{"formula": "Ba4TiRuO8", "sg": "Cmmm", "case": "-1% [010] uniaxial strain", "xc": "DFT-LDA", "density of states N(E) averaged over approximately EF ± 0.4 eV [states/eV per atom]": 0.267, "spin polarisation in the vicinity of the Fermi level [%]": -83.53, "maximum site-projected spin moment [μ_B]": 1.252}
{"formula": "C3I3Sb3", "sg": "R-3c", "case": "pressurized to 3 GPa", "xc": "PET-OMat-S+D3(BJ) (machine-learned potential)", "average volume per atom [A^3/atom]": 27.4}
{"formula": "Mn3SnGe2", "sg": "P6/mmm", "xc": "DFT-LDA", "average volume per atom [A^3/atom]": 14.9}
{"formula": "Mn2Co2Ni5", "sg": "C2/m", "xc": "MEAM (force field)", "average volume per atom [A^3/atom]": 11.2}
{"formula": "WZn7", "sg": "Fm-3m", "xc": "DFT-LDA", "Poisson's ratio (Voigt–Reuss–Hill average)": 0.316, "speed of sound (longitudinal, polycrystalline) [km s⁻¹]": 4.700, "aggregate shear-wave velocity VS [km s⁻¹]": 2.436, "θD from elastic constants [K]": 340.7}
{"formula": "FeCuBi2O6", "sg": "R3", "xc": "WC", "remark": "not the ground state", "maximum site-projected spin moment [μ_B]": 2.087}
{"formula": "Pb3LaSe4", "sg": "Cmmm", "xc": "GGA-PBEsol", "average volume per atom [A^3/atom]": 28.8}
{"formula": "ordered Cs0.5K0.5PbAs", "sg": "P3m1", "xc": "WC", "electron effective mass m* [m_0]": 1.36}
{"formula": "AgBiTe2", "sg": "R-3m", "case": "initial space group P-3m1", "xc": "HSE", "remark": "doubtful: it includes the strain energy of another functional's geometry", "energy difference ΔE with respect to the R-3m phase [meV/atom]": -5.73}
{"formula": "Ca2RhAlO6", "sg": "C2/m", "xc": "vdW-DF2", "magnetic moment [μB per atom]": 0.11}
{"formula": "TaAl", "sg": "Pm-3m", "xc": "MS2", "average volume per atom [A^3/atom]": 16.4}
{"formula": "BaAuSn", "sg": "P-6m2", "xc": "HSE", "remark": "doubtful: it includes the strain energy of another functional's geometry", "formation enthalpy [eV/atom]": -0.71}
{"formula": "PbSnZn2Te4", "sg": "R3m", "xc": "r²SCAN", "average volume per atom [A^3/atom]": 28.2}
{"formula": "Zr4S5Se2Te", "sg": "P3m1", "xc": "DFT-LDA", "density of states N(E) averaged over approximately EF ± 0.4 eV [states/eV per atom]": 0.499}
{"formula": "NaLu2NbO6", "sg": "R3", "case": "100% unlike-species pairs, R3 ordering", "xc": "HSE", "average volume per atom [A^3/atom]": 13.3}
{"formula": "Sc5Ir4Ga", "sg": "P4/mmm", "xc": "GGA-PBEsol", "average volume per atom [A^3/atom]": 16.6}